Mg4Zn3Ga [P4/mmm] was studied in rVV10, where its N(E) within ~0.2 eV of E_F equals 0.325 states/eV per atom.